Calculated properties

Task: estimate the r²SCAN+rVV10 with HSE06 band edges result for a Ni substitutional on Ge (Ni_{Ge}) in α-germanium(II) telluride (in the growth that favours it most).
Answer: E_form at the VBM (q = +1) 2.03 eV, E_form at the VBM (q = 0) 1.04 eV, E_form at the VBM (q = -1) 1.44 eV and E_form at the VBM (q = -2) 1.48 eV

Task: estimate the r²SCAN+rVV10 with HSE06 band edges result for a H-site vacancy (V_{H}) in C₁₀H₆N₂O₄ (P-1, no. 2) (site 2i at 0.07 0.11 0.45, in equilibrium with the phases into which the crystal would decompose).
Answer: E_form at the VBM (q = +1) -0.42 eV, E_form at the VBM (q = 0) 0.33 eV and E_form at the VBM (q = -1) 2.75 eV

Task: estimate the r²SCAN with HSE06 band edges result for Sb on the Ca site (Sb_{Ca}) in calcium pyroantimonate (Imma, no. 74) (site 4a at 0 0 0, in the growth that favours it most) (remark: further charges may be stable).
Answer: E_form at the VBM (q = +3) -5.38 eV, E_form at the VBM (q = +2) -3.67 eV and E_form at the VBM (q = +1) -2.01 eV

Task: estimate the r²SCAN with HSE06 band edges result for a Ti-site vacancy (V_{Ti}) in beta-dibarium titanate (in the growth that favours it most) (remark: further charges may be stable).
Answer: E_form at the VBM (q = -3) 10.62 eV and E_form at the VBM (q = -4) 13.64 eV